{"compound": "reaction intermediate of Ti(CH3)Cl3 + Zn(C2H5)2 → Ti(C2H5)Cl3 + Zn(C2H5)(CH3) (ligand exchange, gas phase)", "system": "singlet, whose only reacting bonds are the old Ti-C and the new Ti-C, off the path", "method": "ωB97X-D3(BJ)", "distance between the Zn and C atoms that become bonded in the reaction [Å]": 4.56, "MBO of the Zn–C bond that forms in the reaction": 0.00}